When scandium monotelluride (ScTe) [P6₃/mmc] is calculated with r2SCAN, the width of the hyperbolic range of photon energy is 0.00 eV, the chroma C* is 19, the lightness L* is 54, the redness a* is 19, the yellowness b* is 2 and the least plasma energy over polarisations is 1.84 eV.
When γ-boron is calculated with derived from AMSET without the carriers' screening of phonons (r²SCAN's bands fitted to HSE06's, with spin-orbit coupling), and from the phonons' Boltzmann equation (r²SCAN), the peak figure of merit with holes at 900 K for the lattice scaled from 300 K is 0.374.
We ran r2SCAN on Y₂CrO₆ [I4̄2m] and found that its bulk modulus is 133 GPa.
When Mg7Ga [P4/mmm] is calculated with r²SCAN+rVV10, from the Fermi surface, the mean plasma frequency is 7.02 eV.
When Sr₄Ag₃Zn [Pmm2] is calculated with r2SCAN, the volume is 32 Å³/atom.
When Ho₆HgSe₄ [Cmcm] is calculated with r²SCAN+rVV10, the density is 9.26 g/cm³, the energy above competing phases is -7 meV/atom and the states at Fermi level is 0.55 per eV per atom.
We ran phonons at Γ and the response to a field (r²SCAN+rVV10) on HfGeO4 [I41/a] and found that its static permittivity, as AMSET was given it is 16.1 and its polar phonon's effective energy is 70 meV.
We ran r2SCAN on spinel CdSc₂Se₄ and found that its magnetic moment is 0.0 μB/atom.